First-principles data

With ωB97M-V/SMD//B3LYP-D4, we obtain for the aqueous cleavage of the Si-N bond of Si(OPO(OH)2)(OH)2-NHSiH3 (a cluster model of nitride in phosphoric acid) by two HF (3 further explicit waters, etchant at 1 mol/L, its parts already together, associative path) (remark: this method missed its lab check) an electronic energy ΔE of the prereaction complex referenced to the free reactants of -68.0 kJ/mol, an electronic energy of the first transition state (Si-F bond formation) relative to the separated reactants of -47.7 kJ/mol, an electronic energy of the first intermediate (adduct) relative to the separated reactants of -79.8 kJ/mol, a ΔE(TS2, H transfer) relative to separated reactants of -66.4 kJ/mol, an electronic energy change on forming the second intermediate (an adduct) from the isolated reactants of -124.1 kJ/mol and an electronic energy ΔE of the third TS (rupture of the Si–N bond) measured from the isolated reactants of -99.2 kJ/mol.
With ωB97M-V/SMD//B3LYP-D4, we obtain for the aqueous cleavage of the Ti-O bond of Ti(OH)2F-OTi(OH)3 (a cluster model of TiO2) by H2O2 (keeping its O-O bond) (3 further explicit waters, etchant at 1 mol/L, a path on which the metal first binds the new group) (remark: this method missed its lab check; includes the metal's uptake of water; the metal may hold too few waters; forms with a further bridge, which can be much lower, were left out) an electronic energy ΔE of the prereaction complex referenced to the free reactants of -89.0 kJ/mol, an electronic energy of the first transition state (Ti–O bond formation with hydrogen transfer) with respect to the isolated reactants of -72.9 kJ/mol, a ΔE_elec(separated reactants → IM1, bond unbroken, new metal-bound group other than H2O) of -107.0 kJ/mol, a ΔE(TS2, H transfer) relative to separated reactants of -99.3 kJ/mol, an electronic energy of IM2 (uncleaved, with a new non-water group attached to the metal) relative to the sum of the isolated reactant energies of -138.5 kJ/mol and a TS3 electronic energy (H transfer, vs. free reactants) of -79.2 kJ/mol.
Calculations on HF2⁻ attack on a Ga(NH2)2(NH3)-NHGa(NH2)2(NH3) cluster representing GaN with Ga–N bond rupture in aqueous medium (3 further explicit waters, etchant at 1 mol/L, a path on which the metal first binds the new group) with ωB97M-V/SMD//B3LYP-D4 (remark: this method missed its lab check; includes the metal's uptake of water; the metal may hold too few waters; forms with a further bridge, which can be much lower, were left out) yield an electronic energy ΔE of the prereaction complex referenced to the free reactants of -223.4 kJ/mol, an electronic energy of the first transition state (Ga-F bond formation) relative to the separated reactants of -183.3 kJ/mol, an E_el(intermediate) − E_el(separated reactants) with the bond intact and a new non-H2O ligand on the metal of -199.3 kJ/mol, an E_el(TS2, Ga–N cleavage) − E_el(separated reactants) of -161.7 kJ/mol and an electronic energy of the product complex relative to the isolated reactants of -203.8 kJ/mol.
With ωB97M-V/SMD//B3LYP-D4, we obtain for HF2⁻-mediated Si–O bond breaking with NH4⁺ participation in the SiO2 model compound Si(OH)2F-OSi(OH)3 in water (3 further explicit waters, etchant at 1 mol/L, its parts already together, associative path) (remark: this method missed its lab check) an electronic energy ΔE of the prereaction complex referenced to the free reactants of -73.2 kJ/mol.
With ωB97M-V/SMD//B3LYP-D4, we obtain for Si–N bond rupture upon H3PO4 attack on the silicon nitride model compound Si(NH2)2(OH)-NHSiH3 in aqueous media (2 further explicit waters, etchant at 1 mol/L, associative path) (remark: this method missed its lab check) an electronic energy ΔE of the prereaction complex referenced to the free reactants of -84.3 kJ/mol, an electronic energy of the first transition state (Si–O bond formation with hydrogen transfer) with respect to the isolated reactants of -71.8 kJ/mol, an electronic energy of the first intermediate (adduct) relative to the separated reactants of -148.6 kJ/mol, an electronic energy of the second transition state (formation of the Si–O bond) with respect to the isolated reactants of -109.0 kJ/mol, an electronic energy change on forming the second intermediate (an adduct) from the isolated reactants of -124.6 kJ/mol and a ΔE(TS3) vs. separated reactants (2 H transfers) of -92.8 kJ/mol.
With ωB97M-V/SMD//B3LYP-D4, we obtain for the Si–O cleavage reaction Si(OSiH3)(CH3)2–OSiH3 + HF + HCl in water (cluster model of low-k OSG) (3 further explicit waters, etchant at 1 mol/L, its parts already together, associative path) (remark: this method missed its lab check) an electronic energy ΔE of the prereaction complex referenced to the free reactants of -40.6 kJ/mol, a TS1 electronic energy relative to infinitely separated reactants (Si-F bond forming, 3 H transfers) of 14.5 kJ/mol, a relative electronic energy of the adduct intermediate (separated reactants set to zero) of -1.2 kJ/mol, an E_el(TS2, Si–O cleavage) − E_el(separated reactants) of -0.4 kJ/mol and an electronic energy of the product complex relative to the isolated reactants of -51.9 kJ/mol.
With ωB97M-V/SMD//B3LYP-D4, we obtain for the SiF3-Si(SiH3)2GeH3 + H2O2 reaction in water (Si-Si bond oxidation, SiGe cluster model) (3 further explicit waters, etchant at 1 mol/L, multistep oxidation) (remark: this method missed its lab check) an electronic energy ΔE of the prereaction complex referenced to the free reactants of -30.6 kJ/mol, an electronic energy of the first transition state (Si–O bond formation with hydrogen transfer) with respect to the isolated reactants of -22.3 kJ/mol, a relative electronic energy of the adduct intermediate (separated reactants set to zero) of -33.5 kJ/mol, a ΔE(TS2) relative to separated reactants, Si-O formation with Si-Si and O-O cleavage and H transfer of -0.2 kJ/mol and an electronic energy of the product complex relative to the isolated reactants of -560.4 kJ/mol.
Calculations on the aqueous cleavage of the Zr-O bond of Zr(OSiH3)2(OH)-OSiH3 (a cluster model of a silicate of Zr) by HF with H3O⁺ (3 further explicit waters, etchant at 1 mol/L, its parts already together, a path on which the metal first binds the new group) with ωB97M-V/SMD//B3LYP-D4 (remark: this method missed its lab check; includes the metal's uptake of water; the metal may hold too few waters; forms with a further bridge, which can be much lower, were left out) yield an electronic energy ΔE of the prereaction complex referenced to the free reactants of -144.9 kJ/mol, an electronic energy of the first transition state (Zr-F bond formation) relative to the separated reactants of -119.5 kJ/mol, a ΔE_elec(separated reactants → IM1, bond unbroken, new metal-bound group other than H2O) of -124.4 kJ/mol, a ΔE(TS2, 2 H transfers) relative to separated reactants of -125.5 kJ/mol, an electronic energy of IM2 (uncleaved, with a new non-water group attached to the metal) relative to the sum of the isolated reactant energies of -173.3 kJ/mol and an INT3 ΔE_el vs. isolated reactants (bond intact, new non-water group bound to the metal) of -174.4 kJ/mol.